First-principles data

r²SCAN+rVV10 predicts that I-42d MgGeP2(110) on I-42d CuGaSe2(110) (remark: not checked against measurements) has a valence band offset E$_v$(MgGeP$_2$) − E$_v$(CuGaSe$_2$) of -0.64 eV and a conduction band offset E$_c$(MgGeP$_2$) − E$_c$(CuGaSe$_2$) of 0.47 eV.

a dielectric-dependent hybrid with spin–orbit coupling gives β-Al0.5Ga1.5O3/β-AlGaO3 on β-Al0.25Ga1.75O3(010) (remark: this method failed a lab check: barrier for holes) a valence band offset E$_v$(β-Al$_{0.5}$Ga$_{1.5}$O$_3$) − E$_v$(β-AlGaO$_3$) of 0.073 eV.

r²SCAN+rVV10 predicts that P-6m2 WN(10-10) on I-4m2 KGa3(112) (remark: this method failed a lab check: work of separation) has a work of separation per unit area of 0.80 J/m^2.

r²SCAN with hybrid band edges gives the amorphous Be$_{0.6}$Ta$_{0.4}$O$_{1.6}$/4H-SiC insulator-semiconductor interface (remark: a learned potential made the glass) a valence band offset E$_v$(4H-SiC) − E$_v$(Be$_{0.6}$Ta$_{0.4}$O$_{1.6}$) of 2.689 eV.

r²SCAN with HSE06 band edges gives amorphous HfSiO$_4$ with a NbTa metal gate (remark: a learned potential made the glass; doubtful) an E$_F$ − E$_v$ at the interface of 4.652 eV.

r²SCAN+rVV10 with HSE06 band edges predicts that the Pa$\bar{3}$ FeS$_2$(100)/Pm$\bar{3}$m K$_3$AuO(100) heterojunction has a valence band offset E$_v$(FeS$_2$) − E$_v$(K$_3$AuO) of -1.47 eV and a conduction band offset E$_c$(FeS$_2$) − E$_c$(K$_3$AuO) of -0.64 eV.

HSE06 with spin–orbit coupling gives the junction between Zn$_{0.875}$Hg$_{0.125}$Te and In$_{0.9375}$Ga$_{0.0625}$P$_{0.625}$Sb$_{0.375}$ on GaSb(110) (remark: this method failed a lab check: barrier for electrons) a conduction band offset E$_c$(In0.9375Ga0.0625P0.625Sb0.375) − E$_c$(Zn0.875Hg0.125Te) of -0.923 eV.

r²SCAN+rVV10 with HSE06 band edges gives Pnma Bi2S3(100) on Pnma GdGaO3(001) (remark: 4f levels left out) a valence band offset E$_v$(Bi$_2$S$_3$) − E$_v$(GdGaO$_3$) of 1.37 eV.